{"formula": "oxygen-deficient antipolar Pbca HfO2 with cation fractions of 3.12% Al and 3.12% Gd compensated by vacancies at 1.56% of the oxygen positions", "case": "relaxed lattice parameters and positions (zero stress), one Hf30AlGdO63 SQS, no configurational averaging", "xc": "LDA", "remark": "not checked against measurements", "shortest edge of the pseudocubic cell [Å]": 4.955, "middle edge of the pseudocubic cell [Å]": 5.013, "longest edge of the pseudocubic cell [Å]": 5.172}
{"formula": "LuO⁺ formation from gas-phase LuOF (e⁻ + LuOF → LuO⁺ + F + 2e⁻)", "xc": "r2SCAN-D4//ωB97X-D3(BJ)", "remark": "not checked against measurements", "thermochemical threshold energy at 0 K [eV]": 12.62}
{"formula": "monoclinic HfO2", "sg": "P21/c", "case": "interstitial Mo, net spin 2 μB at charge +2 and 1 μB at charge +1, in a metastable form at charge +1", "xc": "DD-r2SCAN", "remark": "such values missed their lab check", "vertical emission energy if radiative (electron capture at charge +2) [eV]": 1.54, "vertical photoionization energy (electron release from charge +1) [eV]": 3.38}
{"formula": "W native oxide, modeled as a-WO3 with 4.1 OH/nm²", "case": "reaction RuCp2 → C10H9Ru* + H* (by C-H scission; RuCp2 = bis(cyclopentadienyl)ruthenium), A = 1.46 nm², P = 10 Pa", "xc": "transition-state theory on r2SCAN+rVV10", "remark": "this method missed its lab check on sticking probabilities; one patch of a glass that a learned potential made; with estimated vibrations", "log10 of the prefactor of the reaction from the adsorbed state in s⁻¹ (250 °C)": 13.1, "log10 of the rate constant of the reaction from the adsorbed state in s⁻¹ (250 °C)": -1.5}
{"formula": "rearranged form of amorphous Si3N4 with F and NH, after replacing 3.4 N per nm² by 3 F each", "case": "reaction N(surface) + 3/2 F2(g) → 3 F(surface) + 1/2 N2(g), cell area 1.16 nm²", "xc": "HSE06//r2SCAN+rVV10", "remark": "not checked against measurements; a rebuilt layer, which a real surface needn't reach; its edge-sharing tetrahedra may be unusually reactive; one patch of a glass that a learned potential made", "mean reaction energy (from zero up to this coverage) [eV]": -11.11}
{"formula": "two-atom system of uncharged Ru and Rh in free space", "case": "positive sign corresponds to δ+ on Rh, lowest electronic state obtained", "xc": "scalar-relativistic r2SCAN", "dipole moment (1.3 Å apart) [D]": -0.24, "dipole moment (1.4 Å apart) [D]": -0.16, "dipole moment (1.5 Å apart) [D]": -0.12, "dipole moment (1.6 Å apart) [D]": -0.52, "dipole moment (1.8 Å apart) [D]": -0.08, "dipole moment (2 Å apart) [D]": -0.28}
{"formula": "tungsten mononitride", "sg": "#221", "case": "silver at the tungsten position, rich limits from the elemental reference phases or the onset of spontaneous vacancy formation, neglecting secondary compound phases", "xc": "PBEsol on r2SCAN geometries", "remark": "not checked against measurements", "solution energy (W-rich, Ag from bulk Ag) [eV]": 4.66, "solution energy (N-rich, Ag from bulk Ag) [eV]": 3.56}
{"formula": "Ca+Ta co-substituted rocksalt AlN (cation-site fractions: 16.7% Ca, 8.33% Ta)", "case": "relaxed lattice parameters and positions (zero stress), one Al36Ca8Ta4N48 SQS, no configurational averaging", "xc": "r2SCAN+rVV10", "mean Bader charge of Al [e]": 2.52, "mean Bader charge of Ta [e]": 2.62, "mean Bader charge of Ca [e]": 1.40, "mean Bader charge of N [e]": -2.34}
{"formula": "bare W(110)", "case": "reaction [C2H6N]* + Hf(OtBu)4 → OtBu* + [C2H6N]Hf(OtBu)3 (Hf(OtBu)4 = tetrakis(tert-butoxo)hafnium) at a full inhibitor layer of bis(dimethylamino)dimethylsilane (bound by SiMe2(NMe2)2 → SiC4H12N* + C2H6N*; 1.3 per nm²), 1.48 nm² cell, gas at 10 Pa", "xc": "transition-state theory on rev-vdW-DF2//r2SCAN+rVV10", "remark": "not checked against measurements; from a constrained structure, not a true saddle; with estimated vibrations", "log10 of the rate constant of the reaction from the adsorbed state in s⁻¹ (250 °C)": -31.9}
{"formula": "Al2O3/GaN(0001)", "case": "O vacancy (charge 0; 2.7 Å into the amorphous Al2O3 from the interface at the Ga face (0001) of GaN; nearest its centre are Al at 1.4 Å, Al at 1.8 Å and Al at 1.9 Å) in a stack", "xc": "PBEsol on HSE06 geometries", "remark": "atoms' shifts narrowly missed their lab check; one small model of the interface; the glass has partly ordered", "initial-state O 1s binding-energy shift caused by the defect (one atom 3.2 Å from the defect's centre, the highest in value of 3 sorts there) [eV]": 0.43, "initial-state Al 2p binding-energy shift caused by the defect (one atom 3.2 Å from the defect's centre) [eV]": 0.57, "initial-state O 1s binding-energy shift caused by the defect (one atom 3.3 Å from the defect's centre) [eV]": -0.14, "initial-state Al 2p binding-energy shift caused by the defect (one atom 3.4 Å from the defect's centre) [eV]": -0.03, "initial-state Al 2p binding-energy shift caused by the defect (one atom 3.5 Å from the defect's centre) [eV]": -0.02}
{"formula": "bare Ru(0001) versus amorphous HfO2 with 6.7 OH per nm²", "case": "initial uptake of (cyclopentadienyl)tris(dimethylamido)hafnium after the inhibitor benzaldehyde (100 Pa; a full layer wherever it stays), precursor at 10 Pa", "xc": "transition-state theory on rev-vdW-DF2//r2SCAN+rVV10 (no better than guessing on published processes)", "remark": "this method missed its lab check on sticking probabilities; first steps on ideal surfaces, not a film's selectivity; one patch of a glass that a learned potential made; this approach missed its lab check on selectivity; uptake on Ru(0001) may be too high", "log10 of the uptake rate on Ru(0001) over that on HfO2 (150 °C)": -14.4, "log10 of the uptake rate on Ru(0001) over that on HfO2 (250 °C)": -13.7, "log10 of the uptake rate on Ru(0001) over that on HfO2 (350 °C)": -12.9}
{"formula": "wurtzite GaN", "sg": "P63mc", "case": "Sc on Ga's site next to a vacancy of N, net spin 0 μB at charge +1 and 1 μB at charge 0", "xc": "r²SCAN", "remark": "such energies were too low in their lab check", "vertical photoionization energy (electron release from charge 0) [eV]": 0.92, "vertical emission energy if radiative (hole capture at charge 0) [eV]": 1.44}
{"formula": "zircon-type hafnium silicate", "case": "ruthenium at an interstitial site, atoms exchanged with reservoirs of the pure elements", "xc": "rev-vdW-DF2 with HSE06 band edges", "remark": "a lower state may be missing; not checked against measurements", "formation energy with Fermi level in mid gap [eV]": 6.20, "most stable charge with Fermi level in mid gap [e]": 2}
{"formula": "the gas-phase dissociation TaCl4(NHMe)⁺ → TaCl3(NHMe)⁺ + Cl", "xc": "ωB97M-V//ωB97X-D3(BJ)", "remark": "not checked against measurements", "dissociation energy at 0 K [eV]": 1.52}
{"formula": "gas-phase reaction Ir(CH2CHCHCH2)Cp → IrCp + CH2CHCHCH2", "xc": "optB88-vdW//PBE0-D3(BJ)", "remark": "not checked against measurements", "reaction enthalpy at 298 K [kJ/mol]": 429.9}
{"formula": "Al(CH3)ClF* dissociation to AlClF* + CH3* on Al3Ta(110)-Al", "xc": "harmonic transition-state theory on r2SCAN+rVV10//rev-vdW-DF2", "remark": "the same calculation in rev-vdW-DF2 missed its lab check on barriers", "log10 of the forward rate constant in s⁻¹ (200 °C)": 2.3, "log10 of the forward rate constant in s⁻¹ (300 °C)": 4.0, "log10 of the forward rate constant in s⁻¹ (400 °C)": 5.2, "log10 of the backward rate constant in s⁻¹ (300 °C, per site at unit coverages)": 10.6, "log10 of the reaction probability per collision from the gas (300 °C)": 0.0}
{"formula": "single Co atom on freestanding pristine monolayer 1H-WSe2", "case": "transition-state structure for through-plane migration across the sheet", "xc": "r2SCAN+rVV10", "deformation energy of the sheet [eV]": 3.25}
{"formula": "the aqueous equilibrium [Hf(OH)4(H2O)2] + C2H4O3 ⇌ [Hf(C2H2O3)(OH)2(H2O)3] + H2O", "case": "ligand, in any protonation state: glycolate", "xc": "PBE0-D3(BJ)/SMD//B3LYP-D4 with 12 explicit outer waters", "remark": "not checked against measurements, and ωB97M-V/SMD's mean absolute error on binding constants is 1.8 log units", "log10 of the equilibrium constant at 25 °C": 6.9}
{"formula": "the gas-phase reaction SnMe4 + HF → SnMe3F + CH4", "xc": "ωB97M-V//PBE0-D3(BJ)", "remark": "not checked against measurements", "reaction enthalpy at 298 K [kJ/mol]": -101.3, "Gibbs energy of reaction at 298 K and 1 bar [kJ/mol]": -104, "Gibbs energy of reaction at 500 K and 1 bar [kJ/mol]": -105, "Gibbs energy of reaction at 700 K and 1 bar [kJ/mol]": -105}
{"formula": "thermal ALD of Ir on Ir(211) using sequential pulses of CpIr(C2H4)2, O2 and H2", "case": "doses: 10 Pa for 2 s then 100 Pa for 10 s then 100 Pa for 10 s, with 5 s purges", "xc": "a mean-field microkinetic model on r2SCAN+rVV10//rev-vdW-DF2 (worse than guessing on published processes)", "remark": "this model missed its lab check; every site acts as a step edge in the model; the precursor already loosens a ligand as it lands; the model has no sink for the precursor's carbon, so any that stays limits growth; near this end, a gap in growth may be false, as a full layer can jam in the model", "lowest temperature of the ALD window (scanned from 50 to 400 °C) [°C]": 250}
{"formula": "pristine Ru(0001)", "case": "reaction RuO4 → RuO3* + O* at a full inhibitor layer of methanesulfonic acid (bound by MeSO3H → CH3SO3* + ½ H2; 5.7 per nm²), less one molecule per cell,, supercell area of 1.57 nm²", "xc": "r2SCAN+rVV10", "remark": "not checked against measurements; the inhibitors move aside, over an unknown barrier", "reaction energy (from the separated reactants to the adsorbed products) [eV]": -3.02}
{"formula": "Co/Si-terminated CoSi(100): SiCl2OC(CH3)(CHC(CH3)(O))* -> acac* + SiCl2*", "case": "acac: acetylacetonate", "xc": "r2SCAN+rVV10//rev-vdW-DF2", "remark": "the same calculation in rev-vdW-DF2 missed its lab check; the slab's lower magnetic state isn't used", "activation barrier from the adsorbed reactant [eV]": 0.75}
{"formula": "amorphous ternary oxide containing indium and gallium in a mole ratio of 3 to 1", "case": "In atom (bonded to 6 O; 3.66 Å from the defect) at an O vacancy holding two H (charge +2; as one H on metal and a hydroxyl; the missing O was bonded to 2 In and 2 Ga; nearest metals Ga at 2.0 Å, In at 2.2 Å, Ga at 2.2 Å, In at 2.7 Å and Ga at 3.4 Å)", "xc": "LAK on r2SCAN geometries", "remark": "such values missed their lab check, which had only other elements; a learned potential made the glass", "quadrupole coupling C_Q of ¹¹⁵In [MHz]": -86}
{"formula": "zinc-blende gallium arsenide", "case": "nickel at the gallium position", "xc": "DD-RSH-CAM", "remark": "this method missed its lab check", "highest stable charge [e]": 0.00, "lowest stable charge [e]": -1}